Calculated properties

Compound  Space group  Method  Resistivity times mean free path along worst axis [×10⁻¹⁶ Ω m²]
Zr-Zn-Ga compound Zr2Zn2Ga  C2/m  DFT (r2SCAN)  32.6